First-principles data

Calculations on CrP in Pnma, no. 62 with r2SCAN yield a density of 4.95 g/cc, an energy relative to the most stable decomposition products of -95 meV/atom, an E_coh of 4.01 eV atom⁻¹ and a total density of states (TDOS) at E_F of 0.21 per eV per atom. In experiments on CrP (Pnma), the density is 5.5 g/cm³ (single crystal, 300 K, electrolytic crystals, specific gravity).
Calculations on Y2CSe in P6_3/mmc, no. 194 with HSE06 yield a calculated E_g (direct) of 1.01 eV.
With r2SCAN, we obtain for DyPdZn in P-62m, no. 189 a volume of 19.3 Å3/atom.
With r2SCAN, we obtain for the (0001) facet of Cs2AgZn2 in R-3m, no. 166 a surface energy γ of 0.11 J m-2.